Simulation summary

According to r2SCAN, Si₃Ge (P-4m2) doped with indium to 1.9×10²⁰ cm⁻³ (0.521% of the silicon sites) (chemically ordered alloy, supercell of neutral dopants, mm2 dopant site with 2 Si and 2 Ge nearest neighbors, lattice constants from undoped r2SCAN, SOC not included) (remark: not checked against measurements; another form is close in energy, and other methods may prefer it) has a Fermi level position below the valence band maximum of the undoped host at the same hole concentration with a jellium background of 0.124 eV. At the transition-state theory on HSE06-D3(BJ)//r²SCAN+rVV10 level, the reaction GeCl4(g) → GeCl3* + Cl* (dissociative adsorption) at two top atoms that face each other across a trough (bare Si and bare Si) on hydrogen-passivated silicon (110) surface outside the reaction site (1.25 nm² simulation cell) (remark: r2SCAN+rVV10 missed its lab check on barriers) shows a lg(r/s⁻¹) per free surface site, gas → TS, 1 Torr, 600 °C of 4.3, a lg(r/s⁻¹) per free surface site, gas → TS, 1 Torr, 800 °C of 4.0, a lg(r/s⁻¹) per free surface site, gas → TS, 1 Torr, 1000 °C of 3.9, a log10 k (s⁻¹) for barrier crossing from the adsorbed state, 400 °C of 12.2, a log10 k (s⁻¹) for barrier crossing from the adsorbed state, 600 °C of 12.4 and a log10 k (s⁻¹) for barrier crossing from the adsorbed state, 800 °C of 12.4. According to ωB97M-V/SMD//B3LYP-D4, the SiF₃-H + H₂O₂ + F⁻ reaction in water oxidizing the Si-H bond (stepwise oxidation by 1 molar preassociated etchant with 3 added explicit waters) (remark: this method missed its lab check) has a free energy of the fourth TS referenced to the isolated reactants, Si-F forming, H transferred, T = 25 °C of 17.4 kJ mol⁻¹, a ΔG(INT4) vs. separated reactants (adduct, 25 °C) of 9.8 kJ mol⁻¹, a Gibbs energy of the fifth transition state relative to the separated reactants (H-O forms, Si-H breaks and O-O breaks, 25 °C) of 38.3 kJ/mol and a Gibbs free energy of the product complex relative to the separated reactants at 25 °C of -486.0 kJ mol⁻¹. According to harmonic transition-state theory on optB88-vdW//rev-vdW-DF2, the reaction SiH3Cl* → SiH2Cl* + H* on Si-terminated IrSi(011) (axes b < a < c) precovered with 19.1 Ir per nm² (1.57 nm² cell) (remark: the same calculation in rev-vdW-DF2 missed its lab check on clean surfaces' barriers; it may split as it lands; the saddle is mainly another motion than the bond's breaking) has a log10 of the forward rate constant in s⁻¹ at 200 °C of 10.7, a log10 of the forward rate constant in s⁻¹ at 300 °C of 10.9 and a log10 of the forward rate constant in s⁻¹ at 400 °C of 11.1. At the r²SCAN+rVV10 level, the reaction O-H* + AsCl3 → O-AsCl2* + HCl (first ligand exchange) on monoclinic HfO₂(1̄11) hydroxylated to 2.3 terminal OH/nm² and 2.3 bridging OH/nm² (computational cell spanning 1.31 nm^2) (remark: the reference surface relaxed to a lower form; the surface rearranged as it relaxed) shows a ΔZPE (adsorbed reactants → transition state) of -0.13 eV, a ΔZPE‡ relative to the separated reactants of -0.12 eV and a ΔZPE (separated reactants → separated products) of -0.12 eV. According to DD-r²SCAN, Ga on Zr's site next to a vacancy of O in monoclinic ZrO2 (P21/c) (in its lowest form at each charge) (remark: not checked against measurements) has a relaxation volume (charge state +2, electron reservoir at the VBM) of -3.5 Å^3 and a V_rel (q = +2, EF = CBM) of -2.9 Å^3. According to RPBE on rescaled rev-vdW-DF2 geometries, Sn in place of one Si atom 0.4 Å below the Si-terminated ZrSi2(021) surface (axes c < a < b) (remark: the same calculation in rev-vdW-DF2 missed its lab check on pure metals; reference state: not fully relaxed) has a solute segregation energy (zero at the corresponding site 5.3 Å deep, negative where this site is more stable) of -1.08 eV. According to RPBE on r²SCAN+rVV10 geometries, a shorted capacitor of polar (Pca21) Hf0.5Zr0.5O2 (001) between Ti-ended TiN(111) electrodes (8 cation planes thick, ordered alloy, rock-salt TiN strained to fit the film, abrupt single-domain model, polarization counted from cubic fluorite, with W in place of all the outermost cations and 1 O added for each outermost cation at its top interface, polarized toward the top interface) (remark: not checked against measurements; sensitive to spin; the reference film became distorted at an interface) has a change in electron barrier height at the top interface relative to the stoichiometric interface of 1.76 eV. According to r²SCAN+rVV10//rev-vdW-DF2, Al(Me-amd) adsorbed on Al/Cu-terminated η2-CuAl(001) (axes b < c < a) (Me-amd: N,N'-dimethylacetamidinate) (remark: the same calculation in rev-vdW-DF2 missed its lab check) has an E_form using solid Al and CH₄, NH₃ and H₂ gases as references of 3.36 eV. At the r2SCAN level, an O atom (bonded to 2 In and 1 Ga; 3.01 Å from the defect) at an O vacancy (charge 0; the missing O was bonded to 4 In; nearest metals In at 1.8 Å, In at 1.9 Å, In at 2.3 Å, In at 2.8 Å and Zn at 3.8 Å) in amorphous In-Ga-Zn oxide (In:Ga:Zn = 3:1:1) (remark: such values missed their lab check; a learned potential made the glass; the structure isn't a minimum in HSE06; includes a lasting rearrangement of the glass) shows a C_Q(¹⁷O) of 5.14 MHz and an EFG tensor asymmetry of 0.23. According to PBEsol on rescaled r²SCAN geometries, a free-standing 2.95 nm thick (001) film of NbAs (I41md) (20 atomic layers, unlike faces with the top one Nb-terminated, with 8.3 H atoms/nm² adsorbed in an ordered layer on the top face) (remark: functionals differ widely on its moments) has a highest atom-resolved magnetic moment of 0.00 μ_B. According to HISS, platinum at the aluminum position in w-AlN (spin magnetic moments of 2 and 3 μB in charge states +1 and 0, respectively) (remark: such values missed their lab check) has a free-to-bound emission linewidth at 0 K (electron capture in charge state +1) of 0.49 eV and a 0 K emission peak width (FWHM) for capture of a VBM hole by the 0 charge state of 0.44 eV.